Relaxed structures from a DFT study of Cd on Ga's site at the As core of the 30° Shockley partial in GaAs (F-43m)

They can include metastable forms and reference structures, such as a clean host or a free molecule. Learned potentials proposed many of the starting structures, and made any amorphous part.

The defect in the dipole's cell (As288CdGa287, charge -2, net moment 0.5 μB), relaxed in r2SCAN:
576
Lattice="21.4436 -19.6645 0.9696 20.3312 19.6645 -0.8532 0 0 16.0337" pbc="T T T"
As 12.511 9.43 -0.36
Ga 28.729 10.232 -0.286
As 17.193 6.123 -0.185
As 24.155 6.123 -0.153
Ga 19.509 6.933 -0.152
Ga 26.46 6.941 -0.205
As 19.488 9.389 -0.164
As 26.431 9.39 -0.209
Ga 14.835 10.225 -0.233
Ga 21.803 10.203 -0.157
As 14.86 12.685 -0.204
Ga 17.249 3.667 -0.119
Ga 24.221 3.671 -0.098
As 21.806 12.657 -0.12
Ga 17.188 13.489 -0.131
Ga 24.117 13.476 -0.147
As 24.137 15.925 -0.066
Ga 15.197 0.405 0.041
As 17.246 15.944 -0.043
Ga 19.574 16.775 -0.017
As 12.951 -0.464 0.125
Ga 26.862 -2.858 0.238
Ga 12.988 -2.918 0.269
As 29.296 -6.929 0.405
As 31.644 -3.582 0.397
Ga 10.737 -6.296 0.453
Ga 31.626 -6.065 0.497
As 10.755 -3.893 0.463
As 8.397 -7.003 0.598
Ga 6.107 -2.909 0.744
Ga 34 -2.806 0.864
As 6.142 -0.457 0.95
Ga 3.909 0.424 0.995
As 41.19 -0.427 1.106
Ga 38.912 0.412 1.167
As 4.189 2.872 1.234
As 34.163 -0.364 1.285
Ga 6.565 3.639 1.283
As 6.656 6.117 1.382
Ga 34.49 3.749 1.51
As 34.53 6.189 1.539
Ga 8.998 6.957 1.549
Ga 11.329 10.256 1.617
As 32.19 2.996 1.678
As 13.685 6.115 1.714
Ga 29.911 6.998 1.672
As 29.897 9.433 1.692
As 9.591 -0.626 1.82
As 11.517 2.736 1.796
Ga 13.77 3.645 1.843
As 27.624 6.135 1.791
Ga 16.004 6.933 1.803
As 16.001 9.396 1.784
As 22.965 9.389 1.842
Ga 18.322 10.206 1.839
Ga 25.275 10.208 1.804
As 25.272 12.655 1.837
As 18.444 2.854 1.908
As 25.384 2.855 1.911
Ga 20.748 3.668 1.918
Ga 27.68 3.68 1.852
As 20.684 6.121 1.86
Ga 22.993 6.937 1.852
As 18.337 12.664 1.875
Ga 20.656 13.482 1.894
As 23.221 -0.423 2.05
As 30.042 -0.406 1.956
Ga 25.519 0.402 2.011
As 20.699 15.937 1.979
Ga 23.014 16.771 1.962
As 16.323 -0.426 2.074
Ga 11.81 0.35 2.123
Ga 18.601 0.404 2.051
As 18.722 -16.79 2.214
Ga 21.037 -15.961 2.183
As 21.048 -3.69 2.189
Ga 16.421 -2.877 2.199
Ga 23.359 -2.875 2.193
As 21.111 -13.505 2.257
Ga 16.504 -12.672 2.314
Ga 23.438 -12.693 2.269
As 16.509 -10.223 2.335
As 23.458 -10.233 2.295
Ga 18.818 -9.409 2.292
Ga 25.787 -9.424 2.344
As 18.796 -6.957 2.272
As 25.773 -6.963 2.312
Ga 14.173 -6.168 2.331
Ga 21.107 -6.143 2.258
As 14.138 -3.723 2.276
As 28.052 -3.676 2.287
Ga 30.373 -2.82 2.323
Ga 11.892 -9.466 2.445
Ga 28.096 -6.133 2.383
Ga 9.585 -3.016 2.424
Ga 32.169 0.657 2.381
As 30.443 -10.231 2.502
As 11.889 -7.041 2.45
As 32.794 -6.929 2.538
Ga 7.248 -6.188 2.625
As 7.263 -3.754 2.693
Ga 35.135 -6.149 2.759
As 35.189 -3.691 2.848
Ga 37.544 -2.891 2.942
Ga 7.5 0.359 2.887
As 2.777 -0.431 2.975
Ga 0.512 0.418 3.039
As 37.781 -0.438 3.158
Ga 35.501 0.366 3.257
As 7.826 2.8 3.278
As 35.614 2.855 3.466
As 10.17 6.055 3.583
Ga 33.383 6.997 3.565
As 12.495 9.4 3.647
Ga 10.227 3.549 3.657
Ga 31.085 3.851 3.693
As 31.053 6.265 3.682
Ga 12.492 6.918 3.693
Ga 28.74 10.23 3.718
As 28.843 2.864 3.844
As 17.198 6.125 3.823
Ga 26.465 6.951 3.801
As 19.493 9.392 3.844
As 26.436 9.399 3.797
Ga 14.824 10.213 3.775
As 14.846 12.679 3.807
As 14.982 2.846 3.869
As 21.921 2.851 3.935
Ga 17.28 3.669 3.906
Ga 24.22 3.671 3.91
As 24.161 6.125 3.855
Ga 19.513 6.937 3.857
Ga 21.808 10.21 3.851
As 21.817 12.664 3.885
Ga 17.177 13.484 3.883
Ga 24.13 13.489 3.857
As 24.172 15.94 3.929
Ga 22.057 0.399 4.045
Ga 28.913 0.383 3.981
As 17.232 15.941 3.979
Ga 19.561 16.771 4
As 19.764 -0.42 4.067
As 26.629 -0.421 4.059
Ga 15.142 0.394 4.053
As 22.165 -16.787 4.188
Ga 17.576 -15.966 4.237
Ga 24.501 -15.963 4.207
As 17.579 -3.692 4.214
As 24.535 -3.695 4.222
Ga 19.878 -2.872 4.183
As 12.882 -0.473 4.158
As 17.644 -13.508 4.303
As 24.592 -13.505 4.277
Ga 19.957 -12.688 4.27
Ga 26.942 -12.717 4.345
As 19.972 -10.231 4.295
Ga 15.353 -9.41 4.349
Ga 22.291 -9.418 4.294
As 15.331 -6.965 4.336
As 22.273 -6.961 4.273
Ga 24.593 -6.15 4.3
Ga 17.633 -6.142 4.276
Ga 12.968 -2.916 4.276
Ga 26.85 -2.865 4.256
As 13.051 -10.235 4.44
As 26.96 -10.242 4.363
As 29.297 -6.923 4.418
Ga 10.718 -6.203 4.442
As 10.697 -3.777 4.445
As 31.659 -3.581 4.403
Ga 29.287 -9.396 4.475
Ga 31.63 -6.066 4.504
As 8.403 -6.997 4.603
Ga 6.149 -2.867 4.727
Ga 34.038 -2.846 4.859
As 6.28 -0.418 4.894
Ga 4.004 0.408 4.95
Ga 32.252 0.652 4.865
As 41.143 -0.428 5.147
Ga 38.858 0.411 5.217
As 4.249 2.863 5.213
As 34.372 -0.432 5.284
Ga 6.64 3.613 5.292
As 6.662 6.097 5.384
Ga 34.509 3.755 5.489
As 34.538 6.194 5.548
As 32.226 2.977 5.642
Ga 9.004 6.904 5.556
Ga 11.329 10.245 5.625
As 9.442 -0.583 5.702
As 11.431 2.778 5.74
As 13.689 6.116 5.729
Ga 29.907 7.014 5.712
As 29.895 9.448 5.715
Ga 13.737 3.649 5.819
Ga 27.673 3.688 5.83
As 27.621 6.143 5.8
Ga 16.012 6.933 5.811
As 16.001 9.394 5.79
Ga 18.325 10.205 5.845
Ga 25.276 10.212 5.812
As 25.273 12.66 5.844
As 18.457 2.852 5.928
As 25.38 2.858 5.92
Ga 20.758 3.668 5.933
As 20.686 6.122 5.869
Ga 22.996 6.939 5.859
As 22.967 9.391 5.85
As 18.344 12.662 5.88
Ga 20.665 13.484 5.898
As 30.241 -0.35 5.951
Ga 25.483 0.404 6.048
As 20.719 15.939 5.98
Ga 23.04 16.778 5.955
As 16.302 -0.423 6.078
As 23.196 -0.425 6.076
Ga 11.62 0.33 6.116
Ga 18.589 0.4 6.056
As 18.708 -16.79 6.231
Ga 21.027 -15.962 6.2
As 21.043 -3.69 6.203
Ga 16.405 -2.874 6.208
Ga 23.352 -2.876 6.205
As 21.109 -13.504 6.268
Ga 16.509 -12.666 6.321
Ga 23.436 -12.687 6.28
As 16.509 -10.219 6.346
As 23.458 -10.228 6.304
Ga 18.818 -9.406 6.303
As 18.792 -6.955 6.285
As 25.782 -6.956 6.319
Ga 14.162 -6.154 6.344
Ga 21.103 -6.143 6.269
As 14.119 -3.71 6.289
As 28.075 -3.655 6.294
Ga 30.402 -2.783 6.323
Ga 25.789 -9.42 6.351
As 11.866 -6.992 6.444
Ga 28.107 -6.117 6.393
As 30.454 -10.271 6.492
Ga 11.881 -9.427 6.452
As 32.79 -6.938 6.548
Ga 9.543 -2.872 6.454
Ga 7.245 -6.17 6.626
As 7.258 -3.738 6.698
Ga 35.129 -6.154 6.778
As 35.173 -3.693 6.883
As 2.845 -0.423 6.944
Ga 37.523 -2.883 6.963
Ga 7.608 0.335 6.986
Ga 0.567 0.416 7.022
As 37.696 -0.423 7.213
Ga 35.404 0.443 7.343
As 7.813 2.801 7.329
As 35.594 2.901 7.486
As 10.169 6.069 7.607
Ga 33.375 6.999 7.571
Ga 10.184 3.577 7.651
Ga 31.087 3.734 7.679
As 31.073 6.185 7.68
Ga 12.494 6.922 7.708
As 12.497 9.402 7.658
Ga 28.731 10.254 7.726
As 28.815 2.889 7.842
As 17.195 6.125 7.833
Ga 26.462 6.949 7.812
As 26.435 9.401 7.806
Ga 14.829 10.208 7.784
As 14.856 12.672 7.813
Ga 28.999 0.444 7.915
As 14.944 2.847 7.859
As 21.928 2.85 7.948
Ga 17.254 3.668 7.903
Ga 24.226 3.674 7.921
As 24.157 6.127 7.865
Ga 19.513 6.935 7.866
As 19.491 9.392 7.853
Ga 21.807 10.21 7.859
As 21.816 12.665 7.894
Ga 17.186 13.482 7.886
Ga 24.129 13.492 7.863
As 24.169 15.944 7.94
As 26.7 -0.406 8.034
As 17.25 15.939 7.975
Ga 19.582 16.771 8.001
As 12.832 -0.434 8.141
As 19.735 -0.422 8.085
Ga 15.106 0.395 8.054
Ga 22.031 0.396 8.065
As 22.196 -16.787 8.181
Ga 24.54 -15.969 8.19
As 17.564 -3.689 8.225
As 24.545 -3.688 8.226
Ga 19.866 -2.873 8.194
Ga 17.572 -15.96 8.251
As 17.643 -13.503 8.313
As 24.601 -13.509 8.278
Ga 19.957 -12.685 8.279
Ga 26.947 -12.718 8.347
As 19.975 -10.229 8.302
Ga 22.293 -9.414 8.303
As 15.317 -6.963 8.346
As 22.277 -6.957 8.279
Ga 17.622 -6.14 8.288
Ga 24.598 -6.145 8.304
Ga 12.937 -2.88 8.28
Ga 26.861 -2.853 8.256
As 13.034 -10.219 8.448
As 26.962 -10.245 8.364
Ga 15.344 -9.41 8.359
As 29.298 -6.941 8.42
As 31.643 -3.587 8.414
Ga 29.295 -9.422 8.471
Ga 10.706 -6.165 8.451
Ga 31.625 -6.072 8.514
As 10.668 -3.74 8.451
As 8.398 -6.979 8.607
Ga 6.147 -2.87 8.736
Ga 33.999 -2.811 8.882
As 6.275 -0.416 8.924
Ga 4.001 0.413 8.965
As 41.203 -0.43 9.132
Ga 38.921 0.409 9.19
As 4.242 2.869 9.224
As 34.16 -0.368 9.305
Ga 6.622 3.648 9.31
As 6.655 6.121 9.399
Ga 34.489 3.749 9.527
As 34.531 6.19 9.554
Ga 9.003 6.912 9.584
Ga 11.331 10.246 9.637
As 11.416 2.79 9.711
As 32.19 2.996 9.695
As 13.686 6.118 9.743
Ga 29.912 7.01 9.688
As 29.893 9.449 9.707
As 9.432 -0.562 9.834
Ga 13.725 3.651 9.825
As 27.626 6.142 9.807
Ga 16.01 6.932 9.823
As 16 9.395 9.802
Ga 25.273 10.21 9.82
As 18.443 2.85 9.923
As 25.388 2.859 9.93
Ga 20.749 3.665 9.935
Ga 27.683 3.685 9.869
As 20.681 6.119 9.878
Ga 22.992 6.937 9.869
As 22.964 9.389 9.859
Ga 18.324 10.207 9.855
As 18.343 12.666 9.892
As 25.268 12.658 9.852
Ga 20.664 13.486 9.908
As 30.043 -0.407 9.971
Ga 25.522 0.405 10.028
As 20.718 15.942 9.995
Ga 23.041 16.778 9.969
As 16.247 -0.419 10.101
As 23.225 -0.423 10.066
Ga 11.616 0.35 10.134
Ga 18.549 0.398 10.071
As 18.724 -16.792 10.227
Ga 21.039 -15.963 10.191
As 21.049 -3.69 10.206
Ga 16.386 -2.869 10.219
Ga 23.359 -2.875 10.209
As 21.115 -13.506 10.271
Ga 16.504 -12.67 10.331
Ga 23.44 -12.691 10.283
As 23.458 -10.232 10.308
Ga 18.818 -9.408 10.309
As 18.796 -6.957 10.288
As 25.774 -6.963 10.324
Ga 21.107 -6.143 10.275
As 14.094 -3.7 10.291
As 28.053 -3.676 10.3
Ga 30.374 -2.82 10.338
As 16.509 -10.222 10.35
Ga 25.787 -9.424 10.354
Ga 14.148 -6.144 10.352
Ga 28.097 -6.133 10.393
Ga 32.169 0.656 10.397
As 30.454 -10.266 10.505
Ga 11.869 -9.396 10.464
As 11.84 -6.949 10.47
Ga 9.528 -2.864 10.478
As 32.794 -6.937 10.554
Ga 7.241 -6.181 10.634
As 7.256 -3.751 10.704
Ga 35.135 -6.155 10.776
As 35.19 -3.695 10.864
Ga 37.546 -2.895 10.958
As 2.857 -0.422 10.973
Ga 0.569 0.412 11.046
Ga 7.565 0.392 10.983
As 37.783 -0.441 11.175
Ga 35.503 0.364 11.271
As 7.783 2.836 11.343
As 35.617 2.853 11.479
Ga 10.183 3.559 11.649
As 10.163 6.063 11.629
Ga 33.38 7.006 11.571
Ga 31.086 3.854 11.709
As 31.053 6.268 11.695
Ga 12.487 6.917 11.725
As 12.495 9.401 11.67
Ga 28.739 10.234 11.736
As 17.19 6.118 11.844
Ga 26.465 6.953 11.817
As 26.434 9.402 11.814
Ga 14.824 10.213 11.795
As 14.849 12.68 11.824
As 14.949 2.844 11.857
As 28.845 2.865 11.86
Ga 17.258 3.66 11.905
Ga 24.22 3.671 11.927
As 24.161 6.125 11.871
Ga 19.507 6.932 11.875
As 19.49 9.388 11.861
Ga 21.806 10.207 11.867
As 21.815 12.662 11.903
Ga 17.18 13.484 11.899
Ga 24.129 13.485 11.874
Ga 28.916 0.383 11.996
As 21.92 2.85 11.951
As 17.238 15.942 11.994
As 24.168 15.938 11.954
Ga 19.569 16.773 12.012
As 19.756 -0.422 12.069
As 26.633 -0.421 12.073
Ga 15.049 0.394 12.096
Ga 22.052 0.397 12.054
As 22.176 -16.788 12.185
Ga 24.507 -15.965 12.187
As 17.572 -3.691 12.22
As 24.538 -3.697 12.236
Ga 19.873 -2.873 12.195
As 12.748 -0.457 12.199
Ga 17.58 -15.967 12.25
As 17.647 -13.509 12.316
As 24.597 -13.505 12.287
Ga 19.96 -12.69 12.283
As 19.976 -10.233 12.308
Ga 22.294 -9.419 12.31
As 15.326 -6.962 12.341
As 22.275 -6.963 12.287
Ga 24.596 -6.152 12.314
Ga 17.629 -6.141 12.288
Ga 12.935 -2.89 12.302
Ga 26.853 -2.866 12.271
Ga 26.94 -12.7 12.362
As 13.045 -10.222 12.435
As 26.96 -10.23 12.372
Ga 15.351 -9.407 12.361
As 29.299 -6.923 12.422
As 31.66 -3.58 12.417
Ga 29.29 -9.396 12.473
Ga 10.677 -6.126 12.496
Ga 31.632 -6.065 12.517
As 10.631 -3.669 12.516
As 8.389 -6.989 12.622
Ga 6.156 -2.911 12.746
Ga 34.039 -2.845 12.873
As 6.327 -0.459 12.922
Ga 32.251 0.653 12.88
Ga 4.044 0.414 12.984
As 41.163 -0.426 13.147
Ga 38.874 0.411 13.223
As 4.205 2.875 13.211
As 34.371 -0.431 13.298
Ga 6.551 3.673 13.307
As 6.657 6.141 13.404
Ga 34.512 3.754 13.499
As 34.539 6.193 13.551
Ga 9.004 6.958 13.595
Ga 11.33 10.26 13.644
As 11.421 2.755 13.678
As 32.228 2.978 13.657
Ga 29.906 7.01 13.728
As 29.894 9.444 13.73
Ga 13.708 3.62 13.813
Ga 27.673 3.686 13.846
As 13.67 6.1 13.758
As 27.62 6.141 13.816
Ga 15.994 6.922 13.831
As 15.997 9.388 13.809
Ga 25.272 10.203 13.831
As 18.443 2.851 13.933
As 25.379 2.856 13.936
Ga 20.748 3.665 13.945
As 20.683 6.119 13.885
Ga 22.992 6.934 13.875
As 22.962 9.386 13.867
Ga 18.321 10.2 13.861
As 25.262 12.65 13.868
As 18.342 12.659 13.897
Ga 20.662 13.482 13.916
As 30.242 -0.349 13.967
As 20.713 15.938 13.998
Ga 23.032 16.776 13.978
As 16.307 -0.427 14.071
As 23.198 -0.427 14.083
Ga 18.592 0.401 14.055
Ga 25.484 0.401 14.061
As 18.716 -16.79 14.242
Ga 21.036 -15.963 14.207
As 21.045 -3.692 14.213
Ga 16.41 -2.877 14.218
Ga 23.354 -2.878 14.218
As 21.111 -13.506 14.281
Ga 16.511 -12.669 14.333
Ga 23.438 -12.69 14.293
As 23.461 -10.23 14.319
Ga 18.82 -9.409 14.315
As 18.795 -6.958 14.294
As 25.783 -6.954 14.335
Ga 21.106 -6.145 14.283
As 14.123 -3.72 14.286
As 28.077 -3.657 14.307
Ga 30.403 -2.783 14.338
Ga 11.619 0.381 14.251
As 16.511 -10.221 14.355
Ga 25.791 -9.418 14.368
As 11.871 -7.008 14.44
Ga 14.167 -6.164 14.354
Ga 28.109 -6.12 14.403
As 30.447 -10.231 14.498
Ga 11.883 -9.442 14.452
As 32.792 -6.926 14.563
Ga 9.53 -2.976 14.636
Ga 7.236 -6.2 14.652
As 7.229 -3.766 14.742
Ga 35.131 -6.147 14.794
As 35.175 -3.687 14.898
Ga 37.525 -2.879 14.975
As 2.845 -0.422 14.962
Ga 0.568 0.416 15.031
Ga 7.284 0.398 15.027
As 37.699 -0.418 15.219
As 9.506 -0.594 15.292
As 7.624 2.795 15.297
Ga 35.406 0.446 15.354
As 35.597 2.904 15.499
As 10.157 6.177 15.621
Ga 33.381 6.982 15.578
Cd 10.107 3.561 15.747
Ga 31.086 3.73 15.695
As 31.073 6.18 15.695
Ga 12.471 6.956 15.722
Ga 28.998 0.441 15.931
As 14.942 2.846 15.872
As 28.814 2.886 15.858
As 21.921 2.848 15.961
As 19.748 -0.422 16.085
As 26.698 -0.409 16.051
Ga 22.039 0.395 16.073
As 22.183 -16.787 16.2
Ga 24.52 -15.968 16.212
As 17.575 -3.696 16.23
As 24.544 -3.689 16.243
Ga 19.874 -2.873 16.205
Ga 17.578 -15.959 16.265
As 17.643 -13.502 16.328
As 24.597 -13.508 16.296
Ga 19.958 -12.687 16.294
As 19.976 -10.23 16.318
Ga 22.295 -9.416 16.319
As 22.278 -6.959 16.296
Ga 17.63 -6.147 16.298
Ga 24.599 -6.146 16.322
Ga 26.94 -12.708 16.372
As 13.042 -10.241 16.446
As 26.96 -10.236 16.387
Ga 15.349 -9.421 16.37
As 15.328 -6.974 16.352
Ga 29.292 -9.406 16.49
